Task: estimate the EAM (force field) result for hcp elemental ruthenium (-0.5% (0001) biaxial strain).
Answer: E_strain 1.458 meV atom⁻¹ and direction-averaged in-plane stress σip (positive for tension) -3.588 GPa

Q: What does CHGNet 0.3.0 (machine-learned potential) give for Hf2CN in R-3m, No. 166 (+3% strain along the [0001] axis, no transverse cell relaxation)?
A: The E_strain is 12.57 meV atom⁻¹ and the uniaxial stress (tension positive) is 10.50 GPa.

Q: What does GGA-PBEsol give for zincblende aluminium antimonide (-0.8% (001) biaxial strain)?
A: The E_strain is 0.961 meV atom⁻¹ and the direction-averaged in-plane stress σip (positive for tension) is -0.661 GPa.

Task: estimate the GGA-PBE result for Tl2InGaSe4 in I-42m (+1.5% uniaxial strain along [001]).
Answer: E_strain 1.292 meV atom⁻¹ and uniaxial stress (tension positive) 0.990 GPa

Task: estimate the r²SCAN result for CoIrNi2Si8 in R-3m, No. 166 (uniaxially strained by -1% along [0001]) (remark: doubtful: it includes the strain energy of another functional's geometry).
Answer: E_strain 1.331 meV atom⁻¹

Task: estimate the GGA-PBEsol result for CoCu in Pmm2, No. 25 (-1.5% (001) biaxial strain) (remark: doubtful).
Answer: E_strain 6.022 meV atom⁻¹

Task: estimate the WC result for magnesium tin nitride (MgSnN2) in P3m1, No. 156 (-3% (0001) biaxial strain).
Answer: E_strain 21.37 meV atom⁻¹ and direction-averaged in-plane stress σip (positive for tension) -8.334 GPa

Task: estimate the MACE-MPA-0 (machine-learned potential) result for BaSrO2 in R-3m, No. 166 (-4.5% (0001) biaxial strain).
Answer: E_strain 39.20 meV atom⁻¹ and direction-averaged in-plane stress σip (positive for tension) -7.664 GPa

Task: estimate the r²SCAN result for Hf3Zr2N5 in Immm, No. 71 (+2% (100) biaxial strain) (remark: doubtful).
Answer: E_strain 14.73 meV atom⁻¹

Task: estimate the GGA-PBEsol result for niobium monophosphide (NbP) in I41md, No. 109 (+1% (001) biaxial strain).
Answer: E_strain 3.257 meV atom⁻¹ and direction-averaged in-plane stress σip (positive for tension) 3.696 GPa

Task: estimate the MACE-MPA-0+D3(BJ) (machine-learned potential) result for tausonite (strontium titanium trioxide) (-3.6% (110) biaxial strain).
Answer: E_strain 38.86 meV atom⁻¹ and direction-averaged in-plane stress σip (positive for tension) -15.30 GPa

Q: What does LDA give for V2TaNbO8 in C2/m, No. 12 (+3% (100) biaxial strain, out-of-plane dimension fixed) (remark: doubtful)?
A: The E_strain is 28.72 meV atom⁻¹.

Task: estimate the vdW-DF-cx result for gamma-magnesium dihydride in Pbcn, No. 60 (+2% (001) biaxial strain).
Answer: E_strain 2.297 meV atom⁻¹ and direction-averaged in-plane stress σip (positive for tension) 1.747 GPa

Task: estimate the PET-OMat-S (machine-learned potential) result for HfPtSi2 in Pmn21 (+3% biaxial strain in the (100) plane, other dimensions held).
Answer: E_strain 22.99 meV atom⁻¹ and direction-averaged in-plane stress σip (positive for tension) 3.910 GPa

Task: estimate the GFN1-xTB (tight binding) result for TiMo3S8 in P-6m2, No. 187 (-2% (0001) biaxial strain) (remark: doubtful: it relaxed to a cell whose proportions differ from the given one's by over 8%).
Answer: E_strain 8.427 meV atom⁻¹ and direction-averaged in-plane stress σip (positive for tension) -3.990 GPa

Task: estimate the MACE-MPA-0 (machine-learned potential) result for Mn2CoNi in P4/mmm, No. 123 (sheared by +2.4% between the [100] and [001] axes).
Answer: E_strain 2.811 meV atom⁻¹ and shearing stress 3.058 GPa

Q: What does PET-OMat-S+D3(BJ) (machine-learned potential) give for BiSb3Se6 in R3m, No. 160 (sheared by +0.75% between the [1-100] and [0001] axes)?
A: The E_strain is 0.095 meV atom⁻¹ and the shearing stress is 0.162 GPa.

Task: estimate the Stillinger-Weber (force field) result for wurtzite GaN in P63mc (+1.2% biaxial strain in the (0001) plane).
Answer: E_strain 4.193 meV atom⁻¹ and direction-averaged in-plane stress σip (positive for tension) 4.826 GPa

Q: What does GGA-PBE give for Cd2ZnS2Se in Imm2, No. 44 (-0.8% (010) biaxial strain)?
A: The E_strain is 1.119 meV atom⁻¹ and the direction-averaged in-plane stress σip (positive for tension) is -0.736 GPa.

Q: What does PET-MAD-S 1.6 (machine-learned potential) give for PtNiGeSi in P21/m (+3% uniaxial strain along [010])?
A: The E_strain is 3.955 meV atom⁻¹ and the uniaxial stress (tension positive) is 2.934 GPa.

Q: What does PBE+D3(BJ) give for Mo2S3Se in P3m1, No. 156 (+3% strain along the [1-100] axis, no transverse cell relaxation)?
A: The E_strain is 10.31 meV atom⁻¹ and the uniaxial stress (tension positive) is 5.966 GPa.

Task: estimate the GGA-PBE result for CdZnSe2 in P3m1 (+1% biaxial strain in the (0001) plane, other dimensions held).
Answer: E_strain 1.604 meV atom⁻¹ and direction-averaged in-plane stress σip (positive for tension) 1.072 GPa

Q: What does PET-OMat-S (machine-learned potential) give for GeSiO4 in Cmmm, No. 65 (+1% (001) biaxial strain)?
A: The E_strain is 2.003 meV atom⁻¹ and the direction-averaged in-plane stress σip (positive for tension) is 3.509 GPa.

Task: estimate the PET-OMat-S (machine-learned potential) result for NaLiPd6 in C2/m (-1% biaxial strain in the (001) plane).
Answer: E_strain 1.306 meV atom⁻¹ and direction-averaged in-plane stress σip (positive for tension) -1.338 GPa